Calculated properties

r2SCAN gives beta-germanium monotelluride (under 8 GPa) a unit-cell edge length a of 5.734 Å, a ρ_calc of 7.056 g/cc, a mean nearest-neighbor separation of 2.867 Å, a smallest first-neighbour distance of germanium of 2.867 Å, a longest Ge bond length in the first coordination shell of 2.867 Å and a (V − V0)/V0 of -11.63 %. When GeTe (cubic, Fm-3m) at ambient pressure is measured, the density is 6.16 g/cm³ (298 K). When GeTe (β, rock-salt, Fm-3m) at ambient pressure is measured, a = 6.01 Å (high-temperature phase, stable above 630-700 K).

PBEsol gives AsFe2Ni9 (P4/mmm) a unit-cell edge length a of 3.505 Å, a lattice constant c of 10.53 Å, a ρ_calc of 9.177 g/cc, a mean nearest-neighbor separation of 2.461 Å, a smallest first-neighbour distance of nickel of 2.457 Å and a longest Ni bond length in the first coordination shell of 2.513 Å.

r2SCAN gives Ge4HfPt4Zr2 (Immm) (under 4 GPa) a unit-cell edge length a of 4.060 Å, a b of 6.846 Å, a lattice constant c of 13.29 Å, a ρ_calc of 12.87 g/cc, a mean nearest-neighbor separation of 2.560 Å and a smallest first-neighbour distance of zirconium of 2.913 Å.

PBEsol gives FeNiPt6 (P4/mmm) (-2% biaxial strain parallel to (001)) a unit-cell edge length a of 3.763 Å, a lattice constant c of 7.831 Å, a ρ_calc of 19.24 g/cc, a mean nearest-neighbor separation of 2.661 Å, a smallest first-neighbour distance of iron of 2.661 Å and a longest Fe bond length in the first coordination shell of 2.713 Å.

r2SCAN gives C4MoSi2Ta (P3m1) (under 4 GPa) a unit-cell edge length a of 3.130 Å, a lattice constant c of 10.98 Å, a ρ_calc of 6.796 g/cc, a mean nearest-neighbor separation of 1.940 Å, a smallest first-neighbour distance of molybdenum of 2.011 Å and a longest Mo bond length in the first coordination shell of 2.115 Å.

HSE06 predicts that Rb2Li4Ac2BiSb3 (Cm) has a unit-cell edge length a of 20.89 Å, a b of 4.847 Å, a lattice constant c of 8.392 Å, a ρ_calc of 5.235 g/cc, a mean nearest-neighbor separation of 3.062 Å and a β angle of the conventional unit cell of 113.7 degrees.

r2SCAN gives ordered Si1.5Ge0.5C (C222) (under 6 GPa) a unit-cell edge length a of 4.674 Å, a b of 13.98 Å, a lattice constant c of 4.716 Å, a ρ_calc of 3.898 g/cc, a mean nearest-neighbor separation of 1.980 Å and a smallest first-neighbour distance of germanium of 2.228 Å.

r2SCAN predicts that Al3CoCu8Ti4 (P4/mmm) (under 16 GPa) has a unit-cell edge length a of 2.797 Å, a lattice constant c of 24.93 Å, a ρ_calc of 7.149 g/cc, a mean nearest-neighbor separation of 2.474 Å, a smallest first-neighbour distance of cobalt of 2.379 Å and a longest Co bond length in the first coordination shell of 2.379 Å.